First-principles data

PBEsol on HSE06 geometries predicts that the hafnium–hafnium complex (Hf<sub>Al</sub>–Hf<sub>Al</sub>) in α-alumina (charge +1, spin 1/2, about D3 symmetry, nucleus: Al with 6 O at 1.81 to 2.00 Å, 2.92 Å from the atom with the most spin, mean of 6 alike) has an e²qQ/h of ²⁷Al of 2.35 MHz and an atomic spin population (Voronoi partitioning) of 0.002 electrons.

CCSD(T)//ωB97X-D3(BJ) predicts that the gas-phase ion-pair formation e⁻ + SbH2(OtBu) → SbH2⁻ + OtBu⁺ (rearranged) + e⁻ (remark: not checked against measurements) has an E<sub>th</sub> (thermochemical, 0 K) of 7.41 eV.

rev-vdW-DF2 gives an ordered monolayer of the carboxylic acid C7H5F9O2 (R-COOH → RCOO* + ½ H2, R = 1H,1H,2H,2H-perfluorohexyl) on bare W(110) (3.54 molecules per nm², 1 per cell) (remark: not checked against measurements; a carboxylate has bent over, and binds through its carbon too) a monolayer formation energy per molecule from the uncoated substrate and the vapor (negative values favorable) of -2.62 eV and a reaction energy per unit area relative to the uncoated surface and gas-phase molecules (negative = favorable) of -9.3 eV/nm².

ωB97X-D3(BJ) predicts that gaseous W(NH2NH)Br4 has a dipole moment μ of 5.01 D.

r2SCAN+rVV10 predicts that a single Bi adatom at an A step (with a square microfacet) of Au(111) (remark: this method missed its lab check on barriers) has an upper-terrace diffusion barrier (hopping) of 0.147 eV, an energy barrier for hops parallel to the step, at its lower edge of 0.525 eV, an E<sub>a</sub> for step descent by hopping (initial state at the upper step edge) of 0.469 eV, an E<sub>ES</sub> (hopping), descent saddle relative to terrace saddle of 0.111 eV, a descent saddle-point energy for the exchange mechanism, relative to the upper-edge adsorption site of 0.067 eV and an ES barrier for descent by exchange, E<sub>saddle</sub>(step) − E<sub>saddle</sub>(terrace) of -0.291 eV.

HSE06 on r2SCAN geometries gives an O atom (bonded to 2 Ga; 3.24 Å from the defect) at an O vacancy holding one H (charge -1; as H on metal; the missing O was bonded to 1 In and 2 Ga; nearest metals Ga at 1.3 Å, Ga at 1.8 Å, In at 2.4 Å, Ga at 3.1 Å and Ga at 3.6 Å) in amorphous In-Ga oxide (In:Ga = 1:5) (remark: such values missed their lab check; a learned potential made the glass; the structure isn't a minimum in HSE06; it may ionize in a larger cell; metals trap two of the electrons, and in HSE06 such forms are almost never as stable as charge +1) a NQCC C_Q for ¹⁷O of -5.67 MHz.

HSE gives the carbon–calcium complex (C<sub>N</sub>–Ca<sub>Al</sub>) in aluminum nitride (AlN) (minimum-energy configuration at every charge state) (remark: the pair may not be bound; not checked against measurements) a thermodynamic transition level ε(-1/-2) relative to the valence band maximum at a hydrostatic volumetric strain of -1.5% of 3.300 eV, a thermodynamic transition level ε(-1/-2) relative to the valence band maximum at a hydrostatic volumetric strain of +1.5% of 3.251 eV, a CTL (-1/-2) referenced to the valence band edge, -2% in-plane biaxial strain on (001) of 3.590 eV, a CTL (-1/-2) referenced to the valence band edge, +2% in-plane biaxial strain on (001) of 2.959 eV, a thermodynamic transition level (-1/-2) relative to the valence band maximum, uniaxial stress along [100] giving -1% strain, energetically preferred orientation of 3.336 eV and a thermodynamic transition level (-1/-2) relative to the valence band maximum, uniaxial stress along [100] giving +1% strain, energetically preferred orientation of 3.217 eV.

r²SCAN gives an O atom (bonded to 4 In; 3.23 Å from the defect) at an O vacancy (charge 0; the missing O was bonded to 3 In; nearest metals In at 1.8 Å, In at 1.9 Å, In at 2.4 Å, Zn at 3.0 Å and In at 3.8 Å) in amorphous In-Zn-O with In:Zn = 5:1 (remark: not checked against measurements; a learned potential made the glass; with the core hole its sign may differ) an O 1s XPS binding energy shift (initial-state approximation) referenced to the mean of all O sites in the defect-free film of 0.02 eV and an initial-state O 1s core-level binding energy shift relative to the same atom in the defect-free structure of -0.14 eV.